Crystal, System, Theory, Remark, Desorption energy of the gas-phase product [eV]
α-cristobalite SiO2(101) with 4.9 NH2 per nm², "etch step (*O)2SiF2 + HF(g) + H2O(g) → (*O)SiF3 + *OH + H2O(g) (HF breaking the Si-O back bond, with H2O as the proton's relay; once the site has reacted with 1 HF), 1.63 nm² cell", HSE06-D3(BJ)//r2SCAN+rVV10, "not checked against measurements; a better way to the gas may need less; the surface is metastable, as it has a lower form", 0.62